B-doped wurtzite GaN with B on 4.17% of cation sites, (0001) film, +1% biaxial strain, Ga46B2N48 SQS cell, homogeneous polarization switching via the h-BN-like structure by DFT-LDA (remark: not checked against measurements) => energy barrier to polarisation reversal, ΔE_b 501.8 meV per formula unit, reaction energy of polarization switching, E_final − E_initial, without dopant rearrangement 0.0 meV per formula unit
wurtzite-structure ZnO, (0001) epitaxial film, +1% biaxial strain, polarization reversal of 48 formula units along the lowest path found without constraints by GGA-PBEsol (remark: not checked against measurements) => energy barrier to polarisation reversal, ΔE_b 56.9 meV per formula unit
Pca2₁ ZrO2 with In on 6.25% and Nb on 6.25% of the cation sites, σ = 0, Zr28In2Nb2O64 SQS (one configuration), homogeneous P reversal through Pbcm, O anions traversing the metal planes by r2SCAN meta-GGA (remark: not checked against measurements) => energy barrier to polarisation reversal, ΔE_b 135.4 meV per formula unit, reaction energy of polarization switching, E_final − E_initial, without dopant rearrangement 1.4 meV per formula unit, P_sp (half the switching charge along c) 68.5 μC cm⁻²
Ga-doped wurtzite Al0.67Sc0.33N with Ga on 16.7% of cation sites, (0001) film, equibiaxial strain -3%, one SQS realization (Al24Sc16Ga8N48), lowest unconstrained path found for polarization switching in 48 f.u. by r²SCAN+rVV10 (remark: not checked against measurements) => energy barrier to polarisation reversal, ΔE_b 80.2 meV per formula unit
Pca2₁ Hf0.5Zr0.5O2 with 6.25% Te on the cation sites, σ = 0, Hf15Zr15Te2O64 SQS (one configuration), homogeneous P reversal through Pbcm, O anions traversing the metal planes by GGA-PBEsol (remark: not checked against measurements) => energy barrier to polarisation reversal, ΔE_b 159.3 meV per formula unit, reaction energy of polarization switching, E_final − E_initial, without dopant rearrangement 0.5 meV per formula unit, P_sp (half the switching charge along c) 70.2 μC cm⁻²
layer-ordered wurtzite AlN with La on 8.33% of cation sites, all in every second (0001) cation layer, zero stress, Al44La4N48 supercell, lowest-energy unconstrained polarization switching path found for 48 formula units by GGA-PBEsol (remark: not checked against measurements) => energy barrier to polarisation reversal, ΔE_b 75.7 meV per formula unit
wurtzite GaN co-doped with Mg on 8.33% of cation sites and O on 8.33% of anion sites, σ = 0, Ga44Mg4N44O4 SQS (one configuration), homogeneous P reversal, wurtzite → h-BN-like → inverted wurtzite by HSE06 on r²SCAN+rVV10 geometries (remark: not checked against measurements) => energy barrier to polarisation reversal, ΔE_b 415.7 meV per formula unit
cation–anion codoped Pca2₁ ZrO2 (Ta on 12.5% of cation sites, N on 6.25% of anion sites), cell relaxed to zero stress, single Zr28Ta4O60N4 SQS, lowest-energy polarization inversion path found with no imposed uniformity, 32 f.u. by GGA-PBEsol (remark: not checked against measurements) => energy barrier to polarisation reversal, ΔE_b 42.9 meV per formula unit
Lu-doped wurtzite GaN with Lu on 8.33% of cation sites, (0001) film, +2% biaxial strain, Ga44Lu4N48 SQS cell, homogeneous polarization switching via the h-BN-like structure by DFT-LDA (remark: not checked against measurements) => energy barrier to polarisation reversal, ΔE_b 414.3 meV per formula unit, reaction energy of polarization switching, E_final − E_initial, without dopant rearrangement 0.0 meV per formula unit, P_sp (half the switching charge along c) 122.8 μC cm⁻²
polar orthorhombic Hf0.5Zr0.5O2 whose cation sites are 6.25% La and 6.25% Ga, with 3.12% of the O sites vacant to compensate, unstressed, a single quasi-random Hf14Zr14La2Ga2O62 supercell, uniform P reversal in which polar and spacer layers trade places by r2SCAN meta-GGA (remark: not checked against measurements) => energy barrier to polarisation reversal, ΔE_b 25.7 meV per formula unit, reaction energy of polarization switching, E_final − E_initial, without dopant rearrangement 6.2 meV per formula unit, P_sp (half the switching charge along c) 41.7 μC cm⁻²
wurtzite ZnO with Mg on 66.7% of the cation sites, (0001) film at -3% biaxial strain, one quasi-random Mg32Zn16O48 cell, lowest unconstrained path found for polarization reversal in 48 formula units by HSE06 on r²SCAN+rVV10 geometries (remark: not checked against measurements) => energy barrier to polarisation reversal, ΔE_b 61.7 meV per formula unit
Hf0.5Zr0.5O2 in the polar orthorhombic Pca2_1 structure doped with Sn at 6.25% of cation sites and containing uncompensated O vacancies at 3.12% of O sites, stress-free, single Hf15Zr15Sn2O62 special quasirandom structure, collective polarization reversal through the nonpolar tetragonal intermediate by GGA-PBEsol (remark: not checked against measurements; the tetragonal structure is distorted) => energy barrier to polarisation reversal, ΔE_b 62.3 meV per formula unit, reaction energy of polarization switching, E_final − E_initial, without dopant rearrangement 56.6 meV per formula unit, P_sp (half the switching charge along c) 44.8 μC cm⁻²
Pca2₁ HfO2 with Sc on 3.12% and Ta on 3.12% of the cation sites, stress-free, single Hf30ScTaO64 special quasirandom structure, collective polarization reversal through the nonpolar tetragonal intermediate by HSE06 on r²SCAN+rVV10 geometries (remark: not checked against measurements) => energy barrier to polarisation reversal, ΔE_b 78.1 meV per formula unit
Pca2₁ ZrO2 with Sc on 6.25% and Ta on 6.25% of the cation sites, cell relaxed to zero stress, single Zr28Sc2Ta2O64 SQS, lowest-energy polarization inversion path found with no imposed uniformity, 32 f.u. by GGA-PBEsol (remark: not checked against measurements) => energy barrier to polarisation reversal, ΔE_b 41.2 meV per formula unit
Pca2₁ Hf0.5Zr0.5O2 with 12.5% Te on the cation sites, unstressed, a single quasi-random Hf14Zr14Te4O64 supercell, uniform P reversal in which polar and spacer layers trade places by HSE06 on r²SCAN+rVV10 geometries (remark: not checked against measurements; may be too low, as this method's own top may lie elsewhere; another path to the same state is lower) => energy barrier to polarisation reversal, ΔE_b 55.6 meV per formula unit
Pca2₁ Hf0.5Zr0.5O2 with Lu on 3.12% and Ta on 3.12% of the cation sites, cell relaxed to zero stress, single Hf15Zr15LuTaO64 SQS, lowest-energy polarization inversion path found with no imposed uniformity, 32 f.u. by HSE06 on r²SCAN+rVV10 geometries (remark: not checked against measurements) => energy barrier to polarisation reversal, ΔE_b 52.7 meV per formula unit
orthorhombic Pca2_1 HfO2:Sc (6.25% of cation sites) with compensating vacancies on 1.56% and additional uncompensated vacancies on 1.56% of the O sites, unstressed, a single quasi-random Hf30Sc2O62 supercell, uniform P reversal in which polar and spacer layers trade places by HSE06 on r²SCAN+rVV10 geometries (remark: not checked against measurements; may be too low, as this method's own top may lie elsewhere; another path to the same state is lower) => energy barrier to polarisation reversal, ΔE_b 66.5 meV per formula unit
Pca2₁ ZrO2 with Y on 3.12% and Nb on 3.12% of the cation sites, σ = 0, Zr30YNbO64 SQS (one configuration), homogeneous P reversal through Pbcm, O anions traversing the metal planes by r2SCAN meta-GGA (remark: not checked against measurements) => energy barrier to polarisation reversal, ΔE_b 141.0 meV per formula unit, reaction energy of polarization switching, E_final − E_initial, without dopant rearrangement 0.3 meV per formula unit, P_sp (half the switching charge along c) 68.2 μC cm⁻²
Pca2₁ HfO2 with 6.25% Ce on the cation sites, film orientation (001), biaxial strain -1%, one Hf30Ce2O64 SQS, switching path: uniform, polar ↔ spacer layer swap by r²SCAN+rVV10 (remark: not checked against measurements) => energy barrier to polarisation reversal, ΔE_b 74.4 meV per formula unit, reaction energy of polarization switching, E_final − E_initial, without dopant rearrangement 0.0 meV per formula unit, P_sp (half the switching charge along c) 54.5 μC cm⁻²
Al0.75Sc0.25N (wurtzite), Zn content 2.08% and Si content 2.08% of cation sites, σ = 0, Al34Sc12SiZnN48 SQS (one configuration), homogeneous P reversal, wurtzite → h-BN-like → inverted wurtzite by GGA-PBEsol (remark: not checked against measurements) => energy barrier to polarisation reversal, ΔE_b 93.8 meV per formula unit, reaction energy of polarization switching, E_final − E_initial, without dopant rearrangement 6.4 meV per formula unit, P_sp (half the switching charge along c) 117.0 μC cm⁻²
Pca2₁ ZrO2 with Gd on 12.5% and Nb on 12.5% of the cation sites, unstressed, a single quasi-random Zr24Gd4Nb4O64 supercell, uniform P reversal in which polar and spacer layers trade places by DFT-LDA (remark: not checked against measurements) => energy barrier to polarisation reversal, ΔE_b 22.3 meV per formula unit, reaction energy of polarization switching, E_final − E_initial, without dopant rearrangement -6.7 meV per formula unit, P_sp (half the switching charge along c) 55.2 μC cm⁻²
Pca2₁ HfO2 with 6.25% Si on the cation sites, (001) film, equibiaxial strain 0%, one SQS realization (Hf30Si2O64), lowest unconstrained path found for polarization switching in 32 f.u. by GGA-PBEsol (remark: not checked against measurements; the path passes a structure below both polar states) => energy barrier to polarisation reversal, ΔE_b 11.1 meV per formula unit
AlN (wurtzite), Mg content 12.5% and Sn content 12.5% of cation sites, cell relaxed to zero stress, single Al36Mg6Sn6N48 SQS, lowest-energy polarization inversion path found with no imposed uniformity, 48 f.u. by GGA-PBEsol (remark: not checked against measurements) => energy barrier to polarisation reversal, ΔE_b 72.8 meV per formula unit
Hf-doped wurtzite Al0.75Sc0.25N with Hf on 12.5% of cation sites and charge-compensating vacancies on 4.17% of cation sites, σ = 0, Al28Sc12Hf6N48 SQS (one configuration), homogeneous P reversal, wurtzite → h-BN-like → inverted wurtzite by GGA-PBEsol (remark: not checked against measurements) => energy barrier to polarisation reversal, ΔE_b 45.6 meV per formula unit, reaction energy of polarization switching, E_final − E_initial, without dopant rearrangement 27.4 meV per formula unit, P_sp (half the switching charge along c) 85.1 μC cm⁻²
Pca2₁ ZrO2 with Ca on 3.12% and Mo on 3.12% of the cation sites, σ = 0, Zr30CaMoO64 SQS (one configuration), homogeneous P reversal through Pbcm, O anions traversing the metal planes by GGA-PBEsol (remark: not checked against measurements) => energy barrier to polarisation reversal, ΔE_b 130.3 meV per formula unit, reaction energy of polarization switching, E_final − E_initial, without dopant rearrangement 0.2 meV per formula unit, P_sp (half the switching charge along c) 67.3 μC cm⁻²
polar Pca2₁ orthorhombic HfO2, (001) epitaxial film, +3% biaxial strain, polarization reversal of 32 formula units along the lowest path found without constraints by r²SCAN+rVV10 (remark: not checked against measurements; the path passes a structure below both polar states; its saddle is one of uniform reversal) => energy barrier to polarisation reversal, ΔE_b 10.3 meV per formula unit
polar orthorhombic (Pca21) Hf0.5Zr0.5O2 with Sc on 6.25% of the cation sites and compensating vacancies on 1.56% of the O sites, (111) film at -1% biaxial strain, one quasi-random Hf15Zr15Sc2O63 cell, lowest unconstrained path found for polarization reversal in 32 formula units by r2SCAN meta-GGA (remark: not checked against measurements) => energy barrier to polarisation reversal, ΔE_b 26.6 meV per formula unit
polar orthorhombic (Pca21) HfO2 with Fe on 18.8% of the cation sites and compensating vacancies on 4.69% of the O sites, stress-free, one quasi-random Hf26Fe6O61 cell, uniform polarization reversal with oxygen crossing the cation planes, through Pbcm by r2SCAN meta-GGA (remark: not checked against measurements; an electronic state is unsure) => energy barrier to polarisation reversal, ΔE_b 177.3 meV per formula unit, reaction energy of polarization switching, E_final − E_initial, without dopant rearrangement 12.0 meV per formula unit, P_sp (half the switching charge along c) 75.9 μC cm⁻²
Y-doped wurtzite GaN with Y on 16.7% of cation sites, (0001) film, -2% biaxial strain, Ga40Y8N48 SQS cell, homogeneous polarization switching via the h-BN-like structure by r²SCAN+rVV10 (remark: not checked against measurements) => energy barrier to polarisation reversal, ΔE_b 528.7 meV per formula unit, reaction energy of polarization switching, E_final − E_initial, without dopant rearrangement 4.6 meV per formula unit
GaN (wurtzite), Zn content 4.17% and Ti content 4.17% of cation sites, cell relaxed to zero stress, single Ga44Zn2Ti2N48 SQS, lowest-energy polarization inversion path found with no imposed uniformity, 48 f.u. by r2SCAN meta-GGA (remark: not checked against measurements) => energy barrier to polarisation reversal, ΔE_b 112.2 meV per formula unit
wurtzite Al0.75Sc0.25N with Ca on 2.08% of the cation sites and Zr on 2.08% of the cation sites, stress-free, one quasi-random Al34Sc12ZrCaN48 cell, lowest unconstrained path found for polarization reversal in 48 formula units by DFT-LDA (remark: not checked against measurements) => energy barrier to polarisation reversal, ΔE_b 70.4 meV per formula unit
wurtzite GaN with Gd on 16.7% of the cation sites, (0001) film at +3% biaxial strain, one quasi-random Ga40Gd8N48 cell, lowest unconstrained path found for polarization reversal in 48 formula units by HSE06 on r²SCAN+rVV10 geometries (remark: not checked against measurements) => energy barrier to polarisation reversal, ΔE_b 71.1 meV per formula unit